Simulation summary

- Ca₂Ag₆Zn (P3̄m1), (0001) surface plane, 12.1 Å film: HSE12s calculated band gap 0.00 eV
- Sc₂BiSbO₈ (Cmmm), (010) surface plane, 10.4 Å film: HISS calculated band gap 3.07 eV
- SrScP, thin (100)-oriented layer, about 10 Å thick (on the ordered crystal's own axes), with Zr for the outermost Sc: DFT-HSE06 calculated band gap 0.00 eV
- ordered Cs₀.₅Rb₀.₅MnBr₃ (P6̄m2): HISS (remark: not the ground state) calculated band gap 4.66 eV
- TiVO₃ (R3c): AM05 (remark: not the ground state) calculated band gap 0.00 eV
- Mg6ZnIn2 (P-62m): DFT-HSE06 calculated band gap 0.00 eV
- Ba2Ag2Sn (C2/c): HSEsol calculated band gap 0.00 eV
- SrPt₂In₃ (Cmcm): DFT-r2SCAN calculated band gap 0.00 eV
- BaIrGe (P4/nmm), (100) surface, 10.5 Å film: HISS+SOC calculated band gap 0.00 eV
- Al₂VO₅ (Cmcm): DFT-HSE06 calculated band gap 2.24 eV
- PdIn₂ (I4/mcm): DFT (LDA) calculated band gap 0.00 eV
- Hf₂Mn₃Fe, thin (101̄0)-oriented layer, about 12 Å thick (on the ordered crystal's own axes), with Cr for the outermost Mn: DFT-PBEsol (remark: doubtful) calculated band gap 0.00 eV
- SrMg₆AlIn (P4mm): r²SCAN+SOC calculated band gap 0.00 eV
- Heusler FeCo₂Si: MS2 calculated band gap 0.00 eV
- Cu₂HgIn₂S₅ (Cm): DFT-r2SCAN calculated band gap 0.00 eV
- NbRu₃ (P6₃/mmc), (0001) surface plane, 8.7 Å film: rVV10 calculated band gap 0.00 eV; vs expt.: bulk NbRu3 (phase not stated): band gap = 0 eV (a metal, no gap)
- Hf₄Te₃SH₄Br₄ (R3m): HSE06+D3 calculated band gap 2.22 eV
- TaNi₂Ga (Fm3̄m), (110) surface plane, 8.4 Å film: DFT-HSE06 calculated band gap 0.00 eV
- NbTe₅ (Cmcm): DFT (LDA) calculated band gap 0.00 eV
- Pd₃Sn (I4/mmm), (100) surface plane, 6.1 Å film: r²SCAN+SOC calculated band gap 0.00 eV
- ordered Zn₀.₅Cd₀.₅SnO₃ (R3): DFT-HSE06 calculated band gap 2.77 eV
- CsGaBiH (P3m1), (112̄0) surface plane, 13.6 Å film: DFT-PBEsol calculated band gap 1.06 eV
- HgGa4Sb4Te (R3m), (11-20) surface, 4.4 Å film: DFT-HSE06 calculated band gap 1.59 eV
- Sr3Al3Si2NbO14 (P321): DD-PBE0 calculated band gap 6.92 eV